r2SCAN with HSE06 band edges predicts that a substitutional Ni impurity at the Nb site in Cu6TaNbSe8 (space group F-43m, no. 216) (defect formation energy minimized over growth conditions) has an E_form at the VBM (q = +1) of 0.27 eV, an E_form at the VBM (q = 0) of 0.82 eV, an E_form at the VBM (q = -1) of 2.13 eV, an E_form at the VBM (q = -2) of 4.12 eV and an E_form at the VBM (q = -3) of 7.10 eV. r2SCAN gives a (110)-oriented surface of NaCdVO4 (space group Cmcm, no. 63) (terminated by O over V, Na and 2 O, from the bulk band edges) an electron affinity (EA) of 3.61 eV. r2SCAN with HSE06 band edges gives a substitutional Ga impurity at the Si site in MgSi2B12 (space group Pnma, no. 62) (on the 4c site with fractional coordinates (0.08, 0.25, 0.87)) a number of unpaired electrons in the 0 charge state of 1 and a number of unpaired electrons in the -1 charge state of 0.00. r2SCAN gives a (111)-oriented surface of B2 PdBe (space group Pm-3m, no. 221) (terminated by Be over Pd) a workfunction of 4.56 eV. r2SCAN gives a statistically disordered mixed crystal of Ti3Ga0.5Ge0.5C2 (space group P63/mmc, no. 194) an average Ti–Ga nearest-neighbor distance of 2.79 Å, an average Ti–Ge nearest-neighbor distance of 2.78 Å, an average Ga–Ga nearest-neighbor distance of 3.04 Å, an average Ga–Ge nearest-neighbor distance of 3.08 Å and an average Ge–Ge nearest-neighbor distance of 3.15 Å. r2SCAN with HSE06 band edges gives a Cu vacancy in CuBeGaSe3 (space group Cm, no. 8) (defect formation energy minimized over growth conditions) (remark: further charges may be stable) a formation energy ΔEf with the Fermi level at the center of the bandgap of -0.53 eV. r2SCAN gives a (010)-oriented surface of CuAl2Si2O7F2 (space group Pnma, no. 62) (terminated by F over Al) an outward displacement of the outermost F atoms relative to the slab centre of 1.02 Å. r2SCAN with HSE06 band edges gives a Se vacancy in Mg6SeS5 (space group C2/m, no. 12) (defect formation energy minimized over growth conditions) an E_form at the VBM (q = +2) of -3.24 eV, an E_form at the VBM (q = +1) of -1.02 eV, an E_form at the VBM (q = 0) of 1.58 eV and an E_form at the VBM (q = -1) of 5.59 eV. r2SCAN+rVV10 predicts that a (001)-oriented surface of C8H8CoN4O2S2 (space group P21/c, no. 14) (terminated by HO over H, from the bulk band edges) has an IP of 5.63 eV. r2SCAN predicts that the (100) surface of Y3Ga5 (space group Pnma) (ending in Ga over Ga and 2 Y) has a workfunction of 3.58 eV. HSE06 predicts that a defect pair of an In vacancy and interstitial H in InGaZnO4 (space group P2/m, no. 10) (chemically ordered alloy) (remark: v_In–H_i(+2) can rearrange into a lower defect; the host may rearrange around v_In–H_i(+2)) has a net spin magnetic moment ms at defect charge +2 of 2 μB. r2SCAN gives a (10-1)-oriented surface of Ba8RhPtAu2 (space group P2/m, no. 10) (terminated by 2 Ba over 2 Ba and RhPtAu2) a workfunction of 2.43 eV. r2SCAN with HSE06 band edges predicts that antisite S on the Ge sublattice in Mg2GeS4 (space group Pnma, no. 62) has a (0/2+) CTL above the VBM of 1.37 eV, a (0/2+) CTL below the CBM of 2.12 eV, a (-/0) CTL above the VBM of 2.29 eV, a (-/0) CTL below the CBM of 1.21 eV, a (2-/-) CTL above the VBM of 2.56 eV and a (2-/-) CTL below the CBM of 0.93 eV. HSE06 gives a defect pair of a substitutional B impurity at the Ga site and a substitutional Zn impurity at the Ga site in GaAs an Eb (EF at the VBM, isolated defects minus complex) of 0.03 eV, an Eb (EF at midgap, isolated defects minus complex) of 0.03 eV, an Eb (EF at the CBM, isolated defects minus complex) of 0.03 eV and an Eb (neutral defects, isolated defects minus complex) of 0.03 eV. HSE06 predicts that antisite Mo on the Se sublattice in Cu2MoSe4 (space group P-42m, no. 111) has a (0/+) CTL above the VBM of 0.50 eV, a (0/+) CTL below the CBM of 0.85 eV, a (-/0) CTL above the VBM of 1.27 eV and a (-/0) CTL below the CBM of 0.08 eV. r2SCAN with HSE06 band edges predicts that Se on Sb's site in TbPtSb (space group F-43m) (remark: further charges may be stable; 4f levels left out) has a (0/+) CTL above the VBM of 0.81 eV and a (0/+) CTL below the CBM of 0.00 eV. r2SCAN+rVV10 gives Tl4SeS (space group C2/m) an energy of exfoliation of 19.7 meV/Å^2, an E_exfoliation of 106 meV atom⁻¹ and an exfoliation energy E_exf with the layer frozen at its bulk geometry of 24.0 meV/Å^2. HSE06 predicts that a defect pair of a substitutional Ge impurity at the Al site and a substitutional La impurity at the Al site in corundum (Al2O3) has a metastable (0/+) CTL above the VBM of 6.14 eV, a metastable (0/+) CTL below the CBM of 1.97 eV, a metastable (-/0) CTL above the VBM of 5.11 eV, a metastable (-/0) CTL below the CBM of 2.99 eV, a metastable (2-/-) CTL above the VBM of 7.55 eV and a metastable (2-/-) CTL below the CBM of 0.55 eV. r2SCAN+rVV10 with HSE06 band edges gives interstitial H in AgP15 (space group P-1) (in the growth that favours it most) a formation energy ΔEf with the Fermi level at the center of the bandgap of 0.85 eV. r2SCAN+rVV10 gives a neutral Mo vacancy in ZrMo2O8 (space group P-3m1, no. 164) (under molybdenum-rich conditions) a formation energy without structural relaxation of 18.15 eV and a net moment change of 0.0 μB. r2SCAN+rVV10 with HSE06 band edges gives a substitutional vanadium impurity at the Na site in RbNaS (space group P4/nmm, no. 129) (remark: further charges may be stable) a number of unpaired electrons in the +2 charge state of 2, a number of unpaired electrons in the +1 charge state of 3 and a number of unpaired electrons in the 0 charge state of 4. HSE06 predicts that a substitutional C impurity at the O site in alpha-PbO (space group P4/nmm, no. 129) (remark: further charges may be stable) has a (2-/-) CTL above the VBM of 1.49 eV and a (2-/-) CTL below the CBM of 0.47 eV. HSE06 predicts that the (110) surface of TiFeRhAl (space group F-43m) (ending in TiFeRhAl over TiFeRhAl, from the bulk band edges) has an IP of 4.62 eV. r2SCAN gives vacancy-assisted diffusion of substitutional Co on Ta sites in rock-salt TaC (space group Fm-3m, no. 225) (remark: The search reached its limit of time before it had tried every likely hop, so a lower path is likelier than usual; The lowest form has the vacancy as far from the guest as the definition allows, so they may repel, and be kept together only by the definition) an E_mig for 3D diffusion of 4.17 eV and a highest TS energy among impurity hops of 1.28 eV.